First-principles data

Formula, System, Theory, Remark, Result
"bare α-quartz SiO2(0001), closed by siloxane bridges", "reaction GaMe3 → GaMe2* + Me* (dissociative adsorption), 1.44 nm² cell", HSE06-D3(BJ)//r²SCAN+rVV10 with a ωB97M-V cluster correction, r2SCAN+rVV10 missed its lab check on barriers; may be largely strain, "activation energy Ea measured from the adsorbed state 3.01 eV; transition state energy ETS referenced to the non-interacting reactants 2.44 eV; overall reaction barrier, taken as the largest uphill energy difference from any earlier to any later state 3.01 eV"
H/Si(100)-(2×1) with one H at each end of every dimer, "reaction Si-H* + Si3H8 → Si-SiH2(SiH3)* + SiH4 (ligand exchange on a hydrogen-ended surface), 1.18 nm² cell", HSE06-D3(BJ)//r²SCAN+rVV10 with a ωB97M-V cluster correction, not checked against measurements, "activation energy Ea measured from the adsorbed state 2.55 eV; transition state energy ETS referenced to the non-interacting reactants 1.92 eV; reverse barrier from the adsorbed products 2.67 eV; overall barrier height including desorption, max(Ej − Ei) over all states i and later states j 2.55 eV"